Computed values

compound & space group & theory & result \\
\hline
Hg2(CN2)Cl2 & P21/c & r2SCAN & closest C–N contact distance 1.20 Å; closest Hg–N contact distance 2.06 Å; closest Hg–Cl contact distance 2.37 Å \\
P4N4F8 & P21/c & r²SCAN+rVV10 & closest P–F contact distance 1.53 Å; closest P–N contact distance 1.55 Å \\
EuCrF5 & P21/c & r²SCAN+U & closest Cr–F contact distance 1.90 Å; closest Eu–F contact distance 2.31 Å \\
Fr2Mn3S4 & Ibam & r²SCAN+rVV10 & closest Mn–S contact distance 2.39 Å; closest Fr–S contact distance 3.61 Å \\